First-principles data

Mg2PtSi2 (space group #12) | r²SCAN | electrons per atom (filled shells, Pt 5d): 9.1 | band centre from the Fermi level (filled shells, Pt 5d): -4.63 eV | electrons per atom (filled shells, Si 3p): 3.5 | band centre from the Fermi level (filled shells, Si 3p): -3.81 eV
MgP (space group #136) | r²SCAN | electrons per atom (filled shells, P 3p): 4.5 | band centre from the valence band top (filled shells, P 3p): -2.80 eV
Y3Mg3IrCuAg (space group #174) | r²SCAN | electrons per atom (filled shells, Y 4d): 2.3 | band centre from the Fermi level (filled shells, Y 4d): -1.97 eV | electrons per atom (filled shells, Ir 5d): 8.2 | band centre from the Fermi level (filled shells, Ir 5d): -2.62 eV | electrons per atom (filled shells, Cu 3d): 9.8 | band centre from the Fermi level (filled shells, Cu 3d): -3.19 eV
TmSnGe (space group #63) | r²SCAN | electrons per atom (filled shells, Tm 5d): 2.2 | band centre from the Fermi level (filled shells, Tm 5d): -2.46 eV | electrons per atom (filled shells, Sn 5s): 1.4 | band centre from the Fermi level (filled shells, Sn 5s): -7.31 eV | electrons per atom (filled shells, Sn 5p): 2.6 | band centre from the Fermi level (filled shells, Sn 5p): -2.94 eV
SrAg2Sb2 (space group #129) | r2SCAN+rVV10 | electrons per atom (filled shells, Ag 4d): 9.8 | band centre from the Fermi level (filled shells, Ag 4d): -5.11 eV | electrons per atom (filled shells, Sb 5s): 1.8 | band centre from the Fermi level (filled shells, Sb 5s): -9.46 eV | electrons per atom (filled shells, Sb 5p): 4.1 | band centre from the Fermi level (filled shells, Sb 5p): -2.92 eV
Y2ZnBi4 (space group #115) | r2SCAN+rVV10 | electrons per atom (filled shells, Y 4d): 2.1 | electrons per atom (filled shells, Zn 3d): 10 | band centre from the Fermi level (filled shells, Zn 3d): -7.93 eV | electrons per atom (filled shells, Bi 6s): 1.7 | band centre from the Fermi level (filled shells, Bi 6s): -11.10 eV | electrons per atom (filled shells, Bi 6p): 3.6
V4AuInC2 (space group #187) | r²SCAN | electrons per atom (filled shells, In 5p): 2.3 | band centre from the Fermi level (filled shells, In 5p): -3.79 eV | electrons per atom (filled shells, C 2p): 3.3 | band centre from the Fermi level (filled shells, C 2p): -4.60 eV
HfZrCoIr (space group F-43m) | r²SCAN | electrons per atom (filled shells, Ir 5d): 7.9 | band centre from the Fermi level (filled shells, Ir 5d): -3.84 eV